Calculated properties

compound, symmetry, system, functional, result
CsTlBr3, "Fm-3m, No. 225", in the unit cell of CsTlCl3, PBE, mean distance to the nearest neighbour 3.048 Å; mean distance from the Br site to its first shell of neighbours 2.803 Å
La3Al3N2O6, "Cm, No. 8", "ε = +3% along [010], all other strain components zero", PBEsol, mean distance to the nearest neighbour 1.930 Å; shortest distance from La to its first shell of neighbours 2.305 Å; longest distance from La to its first shell of neighbours 2.654 Å
AlInAsSb, Pmm2, on the lattice of AlInPSb, PBEsol, mean distance to the nearest neighbour 2.535 Å; mean distance from the As site to its 4 nearest neighbours 2.535 Å
In2Ga5AlN8, "P3m1, No. 156", +1.6% biaxial (0001) strain at constant perpendicular cell length, PBE, mean distance to the nearest neighbour 1.990 Å; shortest distance from Al to its first shell of neighbours 1.891 Å; longest distance from Al to its first shell of neighbours 2.007 Å
GaAl2As3, P3m1, on the lattice of GaAl2P3, PBEsol, mean distance to the nearest neighbour 2.363 Å; mean distance from the As site to its 4 nearest neighbours 2.365 Å
KYTi2O6, "Amm2, No. 38", in the unit cell of KYHf2O6, r2SCAN, mean distance to the nearest neighbour 2.021 Å; mean distance from the Ti site to its 6 nearest neighbours 2.070 Å
ordered W0.5Mo0.5Te2, "Pmma, No. 51", "ε = +1% along [001], all other strain components zero", rVV10, mean distance to the nearest neighbour 2.768 Å; shortest distance from Mo to its first shell of neighbours 2.767 Å; longest distance from Mo to its first shell of neighbours 2.777 Å
Hf3VAlSi3, "Pm, No. 6", "ε = +3.6% along [010], all other strain components zero", PBEsol, mean distance to the nearest neighbour 2.580 Å; shortest distance from V to its first shell of neighbours 2.588 Å; longest distance from V to its first shell of neighbours 2.780 Å
orthorhombic LaTaO4, -, applied [100]–[010] shear of +3%, r2SCAN, mean distance to the nearest neighbour 2.021 Å; shortest distance from La to its first shell of neighbours 2.382 Å; longest distance from La to its first shell of neighbours 3.006 Å
Ba2SnTiO6, "P4/mmm, No. 123", in the unit cell of Sr2SnTiO6, PBE, mean distance to the nearest neighbour 2.150 Å; mean distance from the Ba site to its 12 nearest neighbours 2.846 Å
MgP2SnS6, -, "2D slab, strained +1.6% along both in-plane axes", r2SCAN, mean distance to the nearest neighbour 2.190 Å; height between the outermost atoms 3.318 Å; shortest distance from S to its first shell of neighbours 2.035 Å; longest distance from S to its first shell of neighbours 2.035 Å
GaBNP, "P3m1, No. 156", in the unit cell of AlBNP, rev-vdW-DF2, mean distance to the nearest neighbour 2.039 Å; mean distance from the Ga site to its 9 nearest neighbours 2.645 Å
Mg5ZnO6, "C2/m, No. 12", "ε = -3.6% along [100], all other strain components zero", PBEsol, mean distance to the nearest neighbour 2.034 Å; shortest distance from Zn to its first shell of neighbours 2.055 Å; longest distance from Zn to its first shell of neighbours 2.138 Å
Bi2Al2As3Cl3, -, 2D slab, rVV10, mean distance to the nearest neighbour 2.447 Å; height between the outermost atoms 7.850 Å; lattice constant a 3.939 Å; lattice constant b 6.970 Å; mean distance from the Cl site to its first shell of neighbours 2.271 Å
NaLaHfZrO6, F-43m, on the lattice of NaLaHfTiO6, r2SCAN, mean distance to the nearest neighbour 2.146 Å; mean distance from the Zr site to its 6 nearest neighbours 1.996 Å
Cs6OCl4, R-3c, "+2% biaxial strain in the (0001) plane, other dimensions held", PBE, mean distance to the nearest neighbour 3.143 Å; shortest distance from Cs to its first shell of neighbours 2.886 Å; longest distance from Cs to its first shell of neighbours 2.886 Å